- monoclinic hafnium dioxide in P21/c, Cu–La defect pair (Cu_i–La_Hf), lowest formation energy configuration for each q: r2SCAN (remark: not checked against measurements) relaxation volume (charge +1, Fermi level at the valence band top) 21.0 Å³, relaxation volume (charge +1, Fermi level at the conduction band bottom) 21.9 Å³